First-principles data

- rock-salt zirconium(III) nitride(001) surface (space group Fm-3m), film thickness 9.2 Å: PBE D(E) averaged from about 0.2 eV below to about 0.2 eV above EF 0.445 states/eV per atom
- HgZnS2 (space group P3m1), In replacing Hg (site 1 of 2), substituted fraction x = 1/8: PBE+D4 (remark: doubtful: it includes the strain energy of another functional's geometry) substitution energy E_sub -0.52 eV
- Ge5Si(100) surface (space group Imm2), film thickness: 8.1 Å, termination: H: r2SCAN ionization potential 4.69 eV
- BiInSe2Te (space group R3m), 2D sheet, 3-layer-thick film: optB88-vdW (remark: doubtful) ionization potential 5.59 eV